Task: estimate the rev-vdW-DF2 on r2SCAN+rVV10 geometries result for the reaction Si-N + HCl → Si-Cl + H-N of one molecule with one Si-N bond in amorphous Hf2Si2O5N2 network (attack at Si bearing 2 O and 2 N, one 1.7 Å bond chosen as representative, leaving N attached to 3 Si with its other bonds 122° and 123° from it) (remark: the same calculation in r2SCAN+rVV10 missed its lab check on reaction energies; a learned potential made the glass; other bonds change too; the search is unsure in glasses with a metal; the molecule splits at another bond first).
Answer: reaction energy (from the free gas and the empty glass, negative if favourable) 2.74 eV

Task: estimate the DFT-r2SCAN result for the In interstitial in AlTiN2 (I41/amd) (chemically ordered alloy) (remark: not checked against measurements; it pushes an atom of Ti off its site).
Answer: solution energy (against bulk In) 12.82 eV

Q: What does r2SCAN+rVV10 give for a 4-atom Fe cluster on bare Si(100), with buckled dimers (p(2×2)) (remark: this method missed its lab check; reactions weren't searched for, so a lower one may exist)?
A: The energy of a form that breaks surface bonds, relative to the lowest intact form is -0.74 eV.

Task: estimate the r2SCAN with HSE06 band edges result for Cd-site Pd in zinc-blende cadmium sulphide (at the chemical-potential limit giving the lowest formation energy, Δμ(Pd) = -0.14 eV, Δμ(Cd) = -0.82 eV (elemental references)) (remark: an unsure finite-size correction; not checked against measurements).
Answer: formation energy with Fermi level at valence band top (charge +3) 1.45 eV

Task: estimate the r2SCAN ΔSCF result for O-site C paired with Zr-site La in monoclinic zirconium dioxide (charge -1, on the O site with 4 Zr at 2.15 to 2.27 Å, atom: O with 2 Zr at 1.99 to 2.10 Å and 1 La at 2.32 Å, 2.3 Å from the defect) (remark: such values missed their lab check).
Answer: core-level O 1s binding-energy shift (relative to the same site in the perfect crystal) -0.59 eV, core-level O 1s binding-energy shift (relative to the mean over O's sites in the perfect crystal) -0.82 eV, initial-state part of the O 1s shift (relative to the same site in the perfect crystal) -0.58 eV and final-state (screening) part of the O 1s shift (relative to the same site in the perfect crystal) -0.01 eV

Task: estimate the r2SCAN on HSE06 geometries result for Ta on Hf's site next to a vacancy of O in HfZrO4 (Pc) (polar orthorhombic phase, Hf and Zr in alternate (001) planes, charge -2, spin 1/2, on the O site with 1 Hf and 2 Zr at a mean 2.11 Å, about C1 symmetry, nucleus: Zr with 6 O at 2.03 to 2.31 Å, 3.06 Å from the atom with the most spin) (remark: hardly checked against measurements for such a metal; the isotropic part lacks core polarization; in a test radical the isotropic part was over 25% off the all-electron value).
Answer: axial ⁹¹Zr hyperfine coupling b (A∥ = a + 2b) -6.81 MHz

Q: What does DFT-HSE06 give for In on Al's site in α-Al2O3 (R-3c) (in its lowest form at each charge) (remark: not checked against measurements)?
A: The change in formation energy at a hydrostatic volume change of -1.5% (charge 0) is 249 meV, the change in formation energy at a hydrostatic volume change of +1.5% (charge 0) is -241 meV, the change in formation energy at -2% biaxial strain in the (001) plane (charge 0) is 595 meV, the change in formation energy at +2% biaxial strain in the (001) plane (charge 0) is -557 meV, the change in formation energy at -1% strain under uniaxial stress along [100] in the most favourable orientation (charge 0) is 102 meV and the change in formation energy at +1% strain under uniaxial stress along [100] in the most favourable orientation (charge 0) is -100 meV.

Q: What does DFT-r2SCAN give for an oxygen–zirconium divacancy in zircon-type ZrSiO4 (net charge 0 e)?
A: The Bader charge of O (one atom 2.3 Å from the defect's centre) is -1.45 e, the Bader charge of O (one atom 2.4 Å from the defect's centre) is -0.79 e, the Bader charge of O (mean over 3 atoms 2.5 Å from the defect's centre) is -1.45 e, the Bader charge of Si (one atom 2.9 Å from the defect's centre) is 3.19 e, the Bader charge of Zr (one atom 3.0 Å from the defect's centre) is 2.74 e and the Bader charge of O (one atom 3.0 Å from the defect's centre) is -0.84 e.

Q: What does r2SCAN+rVV10 give for the band of the antisymmetric deformation of CH3 bonded to N (4 modes per cell) at the reacting site after the step SiMe3(NMe2) → SiMe3* + NMe2* on bare β-Si3N4(0001) (1.5 nm² cell) (remark: not checked against measurements; the product may have lower forms)?
A: The infrared intensity (per cell, field normal to the surface) is 17 km/mol.

Q: What does DFT-PBEsol give for the band of the Ga-O stretch of O bonded to Ga and Zn (mixed with the motion of the slab's own bonds; Zn-O stretch of O bonded to Ga and Zn; one mode per cell) at the reacting site after the step O-H* + O-ZnEt* → (O)2Zn* + C2H6 (earlier: ZnEt2 binds at O-H and loses Et as C2H6) on amorphous InGaZnO4 with a surface OH density of 6.9 nm⁻² (A_cell = 1.2 nm²) (remark: not checked against measurements; one small patch, and a learned potential made the glass; the product may have lower forms; rough, from few k-points)?
A: The infrared intensity (per cell, summed over both in-plane directions) is 240 km/mol.

Q: What does BEEF-vdW on rev-vdW-DF2 geometries give for an ordered monolayer of the carboxylic acid C13H23F3O2 (R-COOH → RCOO* + H*, R = 12,12,12-trifluorododecyl, H* on a surface anion) on bare monoclinic HfO2(001) (2.53 molecules per nm², 2 per cell) (remark: this kind of calculation missed its lab check; such changes were mostly too negative; the surface may rebuild to a lower form; includes a rearrangement of the surface)?
A: The change in work function on coating (the step in the vacuum level, with no band bending) is -0.57 eV.

Task: estimate the r2SCAN ΔSCF on r2SCAN+rVV10 geometries result for a C atom (bonded to H, 2 C and Mo, and to Ru of the surface; C-C 1.43 Å, C-Mo 2.38 Å, C-surface Ru 2.49 Å) of intact adsorbed Mo(C6H6)2 on clean (0001) surface of ruthenium (surface concentration Γ = 0.99 nm⁻²) (remark: its lab check passed, but had no case like this; partly dissociated, with a bond stretched by over 18%; at best metastable, as a reacted form is lower).
Answer: core-level C 1s binding energy (from the Fermi level, calibrated to one measured line) 284.62 eV

Q: What does r2SCAN+rVV10 on rescaled rev-vdW-DF2 geometries give for Ga_Si in Ti5Si3(0001) (Si/Ti-terminated, site depth 2.6 Å) (remark: the same calculation in rev-vdW-DF2 missed its lab check on pure metals; the slab may have a lower magnetic state)?
A: The substitution energy (Ga taken from gaseous GaH3 minus 3/2 H2, Si returned to solid Si) is -0.79 eV and the segregation energy (from the like site 5.1 Å deep, negative if this site is favored) is -0.04 eV.

Task: estimate the r2SCAN+rVV10 result for the reaction Si-F + H2S → Si-SH + HF of one molecule with one Si-F bond in fluorosilicate glass (SiOF) with 7% F (modelled as Si36F8O68) (lowest found in a search over such bonds) (remark: barely checked against measurements; the glass is a bond-switching model; probably about 0.2 eV too low, to judge by coupled cluster on molecules).
Answer: transition-state energy (relative to the free gas and the empty glass) 1.46 eV

Q: What does LAK on r2SCAN geometries give for a Ga atom (neighbours O at 1.84, 1.84, 1.90 and 2.00 Å; nearest metal Zn at 2.80 Å; 2.71 Å from the defect) at an O vacancy (charge +1; the missing O was bonded to 2 Ga and 1 Zn; nearest metals Ga at 1.9 Å, Zn at 2.2 Å, Ga at 2.7 Å, Ga at 3.1 Å and Ga at 3.3 Å) in amorphous oxide of Ga and Zn in the atomic ratio 2:1 (remark: a learned potential made the glass; this form is never the stable one in HSE06)?
A: The net s spin on the atom (in its PAW sphere) is 0.002 electrons, the net p spin on the atom (in its PAW sphere) is -0.002 electrons and the net d spin on the atom (in its PAW sphere) is 0.000 electrons.

Q: What does r2SCAN+rVV10 give for the band of the symmetric C-H stretch of CH3 bonded to Al (2 modes per cell) at the reacting site after the step Hf-O-H* + AlMe3 → Hf-O-AlMe2* + CH4 (earlier: HfCl4 binds at O-H and loses Cl as HCl, then H2O replaces the grafted group's Cl with OH, releasing HCl (three times)) on hydroxylated α-cristobalite SiO2(101) (single silanols, 4.9 OH/nm²) (A_cell = 1.6 nm²) (remark: not checked against measurements; the product may have lower forms)?
A: The infrared intensity (per cell, field normal to the surface) is 13 km/mol.

Q: What does DFT-r2SCAN give for an O atom (neighbours In at 2.18 Å (which has 5 O), In at 2.26 Å (5 O), In at 2.31 Å (6 O), In at 2.35 Å (5 O); 2.15 Å from the defect) at an O vacancy (charge +2; the missing O was bonded to 2 In and 1 Zn; nearest metals Zn at 1.9 Å, In at 1.9 Å, In at 2.3 Å, In at 3.1 Å and In at 3.2 Å) in amorphous indium gallium zinc oxide with an atomic ratio of In:Ga:Zn = 4:1:1 (remark: such values missed their lab check; a learned potential made the glass)?
A: The quadrupole coupling C_Q of ¹⁷O is 2.23 MHz and the field-gradient asymmetry η is 0.32.

Q: What does ωB97X-D3(BJ) give for the transition state of the gas-phase protolysis Ni(EtCp)2 + HCOOH → Ni(EtCp)(HCOO) + EtCpH (triplet path; EtCpH: 1-ethylcyclopentadiene)?
A: The magnitude of the imaginary frequency is 1484 cm-1, the total Hirshfeld charge on the first reactant's atoms is 0.10 e and the net spin population on the first reactant's atoms is 1.94.

Task: estimate the DFT-r2SCAN result for the N interstitial in Mo2C (dimolybdenum carbide) (Pbcn) (alternative low-energy configuration, N coordinated to 6 Mo and 2 C, 2.07 Å from the closest Mo site of the defect-free lattice) (remark: not checked against measurements; the lowest interstitial has a host atom off its site, which may take a high barrier to reach).
Answer: relative energy (above r2SCAN's most stable site, which has N next to 6 Mo and 1 C, host C displaced off the lattice sites; without zero-point energy) 0.07 eV

Task: estimate the DFT-r2SCAN result for one B atom captured by the Si monovacancy in TaSi2 (tantalum disilicide) (P6222) (B with 7 Si and 5 Ta neighbors).
Answer: shortest B-Si distance 2.43 Å, shortest B-Ta distance 2.54 Å and distance of B from the nearest ideal Si site (a vacated one) 0.01 Å

Task: estimate the RPBE on rescaled r2SCAN geometries result for cleavage along a (100) plane doped with Y at Mo sites in Mo (molybdenum) (Im-3m) (2.52 Y atoms/nm² (1 per 4 primitive surface cells), charge-neutral supercell, cleaved between atomic layers 1.58 Å apart) (remark: not checked against measurements; may be of another magnetic state).
Answer: relaxed work of separation (both faces together) 4.68 J/m²

Q: What does DFT-HSE06 give for a Ga vacancy near the interface of SiO2 on the polar faces of GaN (3.9 Å into the GaN from interface 2, the N face, (000-1), of GaN against SiO2, at a site bonded to 4 N) (remark: one site in one model; the defect moves or rebonds away from this site; not converged with the cell's size; an unsure charge correction; this method missed its lab check)?
A: The transition level above valence band of amorphous SiO2 (+3/0) is 2.24 eV and the transition level below conduction band of amorphous SiO2 (+3/0) is 5.24 eV.

Task: estimate the DFT-r2SCAN result for ordered Mg-for-W substitution (1 per 16 W sites) in W (tungsten) (Im-3m) (W15Mg (Pm-3m), neutral cell, [100] uniaxial tension with lateral and shear stresses relaxed).
Answer: strain energy (at 15% tensile strain) 265.7 meV/atom, strain energy (at 17.5% tensile strain) 328.0 meV/atom and strain energy (at 20% tensile strain) 387.1 meV/atom

Q: What does DFT-r2SCAN give for an O atom (bonded to 1 In, 2 Ga and 1 Zn at 1.88 to 2.29 Å) in amorphous indium gallium zinc oxide with an atomic ratio of In:Ga:Zn = 2:1:2 (non-defective cell, melt-quench realization 5) (remark: such values missed their lab check; a learned potential made the glass)?
A: The quadrupole coupling C_Q of ¹⁷O is 1.27 MHz and the field-gradient asymmetry η is 0.60.